| Formula | System | Method | Remark | Surface-normal component of the infrared intensity per cell [km/mol] |
|---|---|---|---|---|
| Q³ α-cristobalite SiO2(101) surface (4.9 SiOH nm⁻²) | band of the bend of OH bonded to Si (mixed with the Si-O stretch of OH bonded to Si; motion of the slab's own bonds; one mode per cell) at the reacting site before the step O-H* + Hf(NEtMe)4 → O-Hf(NEtMe)3* + HNEtMe, 1.6 nm² cell | rev-vdW-DF2 | not checked against measurements | 11 |